DFT results

Compound  Symmetry  Case  Method  Result
Cu2CdGeTeS3  No. 8  Pm replacing Cd (PmCd), in the growth that favours it most  r2SCAN with HSE06 band edges  formation energy (EF = Eg/2) 1.32 eV
ordered Cs0.4Li0.6I  No. 12  (001) slab, a half layer of I termination above I and Li, from the bulk band edges  HSE06  ionization potential (IP) 7.4 eV